GaAl3P2Sb2 (space group P-4m2), +2% uniaxial strain along [001]; PET-OMat-S (machine-learned potential); V/N: 25.3 Å3/atom
GaAl3As3Sb (space group #156), -2.4% biaxial strain in the (0001) plane; HSE; lattice parameter along the a axis: 3.995 Å; lattice constant c: 13.64 Å; mass per unit volume: 4.380 g/cm³; mean NN distance: 2.465 Å; shortest Sb–X distance (X in the first shell): 2.556 Å; first-shell Sb bond distance (max.): 2.652 Å
MgInAlSe4 (space group I-4); PET-OMat-S (machine-learned potential); bulk elastic modulus: 29 GPa
V2CGe MAX phase, +1.12% shear strain between [1-100] and [11-20]; r²SCAN; electron-phonon resistivity at 300 K: 29.1 μΩ cm; vs measured: unstrained V2CGe (P63/mmc): resistivity = 36 μΩ cm (300 K)
AgZn3 (space group I4/mmm), on the lattice of PdZn3; optB86b-vdW (remark: doubtful); mean Fermi speed: 10.91 10⁵ m/s
ScCoIr2B2 (space group Cccm); PET-OMat-S (machine-learned potential); bulk elastic modulus: 243 GPa
Ga4Se5S (space group #8); LDA; m_e*: 0.19 mₑ
La2InGa3Al4 (space group #38), +1.6% uniaxial strain along [001], other dimensions held; PBEsol+SOC; electronic density of states near the Fermi level (within about 0.2 eV): 0.512 states/eV per atom
PbGe2Te3 (space group Cm); HSE12; calculated E_g^dir: 1.136 eV
Ti4AuInC2 (space group #187); SevenNet-0 (machine-learned potential); formation energy per atom: -0.73 eV/atom
Au5Al (space group Cmmm); LDA (remark: doubtful: it includes the strain energy of another functional's geometry); formation energy per atom: -0.17 eV/atom
Cd2GeO4 (space group C2/m); HSE; calculated E_g^dir: 2.038 eV
La4Cr4SeS (space group #12); HISS+SOC (remark: not the ground state; doubtful); electronic density of states near the Fermi level (within about 0.2 eV): 0.342 states/eV per atom
HfZr3Pd2 (space group #99); r²SCAN; formation energy per atom: -0.51 eV/atom
Rb3Ag3Sb2 (space group R-3m); GGA-PBEsol; formation energy per atom: -0.30 eV/atom
Ga3PAsSb (space group #156); r2SCAN+SOC; V/N: 23.9 Å3/atom